We ran G0W0 with the Bethe-Salpeter equation (from r2SCAN) on Hg1 O7 Sb2 Sr1 (space group Imma) (remark: estimated for the indirect exciton, with the direct one at 3.23 eV) and found that its calculated optical band gap (G0W0-BSE) is 3.01 eV. We ran r2SCAN+U on Ca1 Fe1 O4 V1 (space group P2_1/c) and found that its heat of formation is -2.50 eV per atom. When As2 Ni1 S4 (space group R-3m) is calculated with r2SCAN+rVV10, the V/N is 18.4 Å³/atom. When the (100) surface of Mn2Fe5GaN8 (space group I-4m2) is calculated with DFT-r2SCAN, the work function is 4.70 eV.